crystal	space group	case	method	strain energy E$_{s}$ [meV per atom]	mean in-plane normal stress in the tension-positive convention [GPa]
hexagonal palladium sulfide (PdS)	P6$_{3}$/mmc, no. 194	under biaxial strain of +1% in the (0001) plane	MACE-MPA-0 (machine-learned potential)	0.774	0.799